DFT results

| Compound | System | Functional | Remark | Result |
|---|---|---|---|---|
| clean Mo(110) surface | bis(ethylcyclopentadienyl)ruthenium adsorbed on a full inhibitor layer of (dimethylamino)trimethylsilane (bound by SiMe3(NMe2) → SiC5H14N* + ½ H2; 2.0 per nm²), simulation cell cross-section 1.54 nm² | transition-state theory on rev-vdW-DF2//r2SCAN+rVV10 | not checked against measurements; the adsorbed precursor has a lower state, perhaps behind a barrier; with estimated vibrations | Arrhenius parameter Ea of molecular desorption at 250 °C 0.55 eV; log10 of the rate constant for non-dissociative desorption in s⁻¹ at 150 °C 11.6; log10 of the rate constant for non-dissociative desorption in s⁻¹ at 250 °C 12.9 |
| NH2/NH-terminated amorphous Si3N4 (4.3 NH2/nm², 4.3 NH/nm²) | (ethylcyclopentadienyl)(pyrrolyl)ruthenium adsorbed on a full inhibitor layer of acetylacetone (enol) (bound by Hacac + NH2* → C5H7O2* + NH3; 3.4 per nm²), simulation cell cross-section 1.16 nm² | transition-state theory on r2SCAN+rVV10 | not checked against measurements; one patch of a glass that a learned potential made; the slab has a lower form; with estimated vibrations | Arrhenius parameter Ea of molecular desorption at 250 °C 0.62 eV; log10 of the frequency factor for molecular desorption in s⁻¹ at 250 °C 18.0; log10 of the rate constant for non-dissociative desorption in s⁻¹ at 150 °C 10.5; log10 of the rate constant for non-dissociative desorption in s⁻¹ at 250 °C 12.0; log10 of the rate constant for non-dissociative desorption in s⁻¹ at 350 °C 12.9 |
| bare W(110) | HfCl4 adsorbed on a full inhibitor layer of benzenethiol (bound by PhSH → C6H5* + S* + ½ H2; 2.0 per nm²), less one molecule per cell,, 1.48 nm² cell | transition-state theory on optB88-vdW//r2SCAN+rVV10 | not checked against measurements; with estimated vibrations | Arrhenius parameter Ea of molecular desorption at 250 °C 2.32 eV; log10 of the rate constant for non-dissociative desorption in s⁻¹ at 150 °C -9.3; log10 of the rate constant for non-dissociative desorption in s⁻¹ at 250 °C -4.0; log10 of the rate constant for non-dissociative desorption in s⁻¹ at 350 °C -0.5 |
| amorphous MoO3 with 4.1 OH/nm² (model of the native oxide on Mo) | HfCl4 adsorbed on a full inhibitor layer of butylphosphonic acid (bound by BuPO3H2 + OH* → PC4H10O3* + H2O; 3.4 per nm²), simulation cell cross-section 1.46 nm² | transition-state theory on optB88-vdW//r2SCAN+rVV10 | not checked against measurements; a structure isn't fully relaxed; one patch of a glass that a learned potential made; with estimated vibrations | Arrhenius parameter Ea of molecular desorption at 250 °C 1.31 eV; log10 of the rate constant for non-dissociative desorption in s⁻¹ at 150 °C 2.2; log10 of the rate constant for non-dissociative desorption in s⁻¹ at 250 °C 5.2; log10 of the rate constant for non-dissociative desorption in s⁻¹ at 350 °C 7.2 |